Computed values

Within r2SCAN+rVV10, melt-quenched amorphous Zr₀.₆₁Si₀.₃₉O₂ (remark: a learned potential made the glass) is found to have a volumetric mass density of 4.211 g/cm³, an elastic modulus (E) of 103 GPa, a mean cation coordination number of 5.42, an average distance between bonded atoms of 1.986 angstrom and an energy of formation ΔE_f of -3.35 eV atom⁻¹.
Within r2SCAN, amorphous Si38B34Al28 oxide (remark: a learned potential made the glass) is found to have a static k value of 4.29.
Within r2SCAN with HSE06's shift, melt-quenched amorphous Ta₀.₇₇La₀.₁₂Al₀.₁₁O₂.₂₇ (remark: a learned potential made the glass) is found to have a computed optical band gap (Tauc) of 4.79 eV and a n at 633 nm of 2.023.
Within r2SCAN with HSE06's shift, melt-quenched amorphous HfSiAlOxNy (Hf:Si:Al = 67:23:10, O:N = 70:30) (remark: a learned potential made the glass) is found to have a computed optical band gap (Tauc) of 4.05 eV and a n at 633 nm of 2.158.
Within r2SCAN, melt-quenched amorphous Zr₀.₃₉La₀.₃₂Ti₀.₂₉O₁.₈₄ (remark: a learned potential made the glass) is found to have a static k value of 24.6.
Within r2SCAN with HSE06's shift, melt-quenched amorphous Sb₁₂Te₈₈ (remark: a learned potential made the glass) is found to have a n at 1550 nm of 5.353.
melt-quenched amorphous C₀.₅₂B₀.₂₇Si₀.₂₁ (2.628 g/cm3) was studied in r2SCAN+rVV10 (remark: a learned potential made the glass), where its elastic modulus (E) equals 297 GPa, its average distance between bonded atoms equals 1.745 angstrom, its energy of formation ΔE_f equals 0.277 eV atom⁻¹ and its p equals -4.6 GPa.
Within r2SCAN, melt-quenched amorphous Ge₂₉Se₅₇Sn₁₄ (remark: a learned potential made the glass) is found to have a static k value of 21.0.
melt-quenched amorphous As₄₉In₈Se₄₃ was studied in r2SCAN with HSE06's shift (remark: a learned potential made the glass; this method failed a lab check: Tauc gap, between like materials), where its computed optical band gap (Tauc) equals 1.24 eV.
melt-quenched amorphous Si₀.₅Nb₀.₃₄Ti₀.₁₆O₂.₁₇ was studied in r2SCAN with HSE06's shift (remark: a learned potential made the glass), where its computed optical band gap (Tauc) equals 4.45 eV and its n at 633 nm equals 1.821.
Within r2SCAN with HSE06's shift, amorphous Zn42Ga25Sn21Si12 oxide (remark: a learned potential made the glass) is found to have a n at 633 nm of 1.899.
Within r2SCAN with HSE06's shift, melt-quenched amorphous Zr₀.₉₃Si₀.₀₇O₂ (remark: a learned potential made the glass) is found to have a computed optical band gap (Tauc) of 5.16 eV and a n at 633 nm of 2.161.
Within r2SCAN with HSE06's shift, amorphous Hf83Ba17 oxynitride with 50% N (remark: a learned potential made the glass) is found to have a computed optical band gap (Tauc) of 3.01 eV and a n at 633 nm of 2.384.
Within r2SCAN with HSE06's shift, 67.5SiO2-23.8B2O3-8.6Y2O3 glass (mol%) (remark: a learned potential made the glass) is found to have a computed optical band gap (Tauc) of 6.80 eV and a n at 633 nm of 1.521.
melt-quenched amorphous Si–C–H (21 at.% Si, 45 at.% C and 34 at.% H, 2.309 g/cm3) was studied in r2SCAN+rVV10 (remark: a learned potential made the glass), where its elastic modulus (E) equals 186 GPa, its average distance between bonded atoms equals 1.800 angstrom, its energy of formation ΔE_f equals 0.137 eV atom⁻¹ and its p equals 3.8 GPa.
melt-quenched amorphous Zn₀.₄₉Si₀.₂₉Sn₀.₂₂O₁.₅₁ was studied in r2SCAN with HSE06's shift (remark: a learned potential made the glass), where its n at 633 nm equals 1.831.